DFT results

the reaction CCCCC* → CCCC* + C* on Mo(321) by harmonic transition-state theory on optB88-vdW//rev-vdW-DF2 (remark: the same calculation in rev-vdW-DF2 missed its lab check on barriers) → log₁₀ of the forward rate constant kf (s⁻¹) at 200 °C 5.8, log₁₀ of the forward rate constant kf (s⁻¹) at 300 °C 7.1, log₁₀ of the forward rate constant kf (s⁻¹) at 400 °C 8.1, lg(k_rev/s⁻¹) at 300 °C, site-normalised, unit coverages 6.4
conversion of adsorbed CH2C(C)C and adsorbed oxygen into adsorbed CHC(C)C and adsorbed OH on Ru(10-15) by harmonic transition-state theory on optB88-vdW//rev-vdW-DF2 (remark: the same calculation in rev-vdW-DF2 missed its lab check on barriers) → log10 of the forward rate coefficient in s⁻¹ per surface site at 200 °C, for unit coverages of the reactants -7.9, log10 of the forward rate coefficient in s⁻¹ per surface site at 300 °C, for unit coverages of the reactants -4.2, log10 of the forward rate coefficient in s⁻¹ per surface site at 400 °C, for unit coverages of the reactants -1.7, lg(k_rev/s⁻¹) at 300 °C, site-normalised, unit coverages 4.2